formula  symmetry  case  theory  remark  result
tetragonal LaOCl  P4/nmm  under biaxial strain of +3% in the (100) plane  PET-OMAD-S (machine-learned potential)  -  elastic strain energy 9.082 meV/atom; direction-averaged in-plane stress σip (positive for tension) 1.340 GPa
ordered Cd0.5Zn0.5S  P3m1  under biaxial strain of +3% in the (0001) plane  Stillinger-Weber (force field)  -  elastic strain energy 18.58 meV/atom; direction-averaged in-plane stress σip (positive for tension) 4.342 GPa
orthorhombic GeS  Pnma  uniaxially strained by -2% along [001]  rev-vdW-DF2  -  elastic strain energy 0.822 meV/atom; stress along the uniaxial loading direction (positive for tension) -0.560 GPa
CoNi3Si8  Pm-3m  under biaxial strain of +1% in the (001) plane  SevenNet-0 (machine-learned potential)  -  elastic strain energy 0.446 meV/atom; direction-averaged in-plane stress σip (positive for tension) 0.577 GPa
ordered ZnS0.5Se0.5  Pmn2_1  +1.6% biaxial strain in (010), no Poisson relaxation  PET-OMAD-S (machine-learned potential)  -  elastic strain energy 5.142 meV/atom; direction-averaged in-plane stress σip (positive for tension) 2.397 GPa
GeSiO4  C2  +0.8% biaxial strain in the (001) plane  PBEsol  -  elastic strain energy 0.227 meV/atom; direction-averaged in-plane stress σip (positive for tension) 0.520 GPa
In4Te2SeS  P3m1  uniaxially strained by +1% along [11-20]  PBE+D3(BJ)  -  elastic strain energy 0.362 meV/atom; stress along the uniaxial loading direction (positive for tension) 0.460 GPa
WIrO4  Pmmm  uniaxially strained by +1% along [100]  MACE-MPA-0 (machine-learned potential)  doubtful: it relaxed to a cell whose proportions differ from the given one's by over 8%  elastic strain energy 1.071 meV/atom; stress along the uniaxial loading direction (positive for tension) 2.961 GPa